Calculated properties

| Formula | Case | Method | Remark | Result |
|---|---|---|---|---|
| substrate-free Hf0.5Zr0.5O2 film with a thickness of 6 cation layers, cut parallel to the (100) plane of the polar Pca21 crystal | polar axis c, Hf and Zr in alternate planes, 1×2 cell, bare, doped with 2 N for O and 1 O vacancy per 51 Å² cell, dopants in the middle layers | one-shot HSE06 on r2SCAN+rVV10 orbitals and geometries | not checked against measurements; the doped film is only metastable; the k-mesh can miss a band edge | ionisation energy (face with the higher vacuum level before doping) 7.72 eV; ionisation energy (face with the lower vacuum level before doping) 7.74 eV; electron affinity (face with the higher vacuum level before doping) 3.09 eV; electron affinity (face with the lower vacuum level before doping) 3.12 eV; theoretical E_g (counting any surface states) 4.63 eV |
| substrate-free HfO2 film with a thickness of 4 cation layers, cut parallel to the (100) plane of the polar Pca21 crystal | polar axis ∥ c, surface O-to-F exchange (2 F per O) at a coverage of 2 exchanged O per 25 Å² on each face | one-shot HSE06 on r2SCAN+rVV10 orbitals and geometries | this method missed its lab check; the k-mesh can miss a band edge | ionization energy from the bulk VBM averaged over both surfaces 10.24 eV |
| free-standing (101) slab of monoclinic (P21/c) ZrO2 with 7 cation layers | without adsorbed species | r2SCAN+rVV10 | the same calculation in HSE06 missed its lab check; the k-mesh can miss a band edge | ionization energy from the bulk VBM averaged over both surfaces 6.23 eV |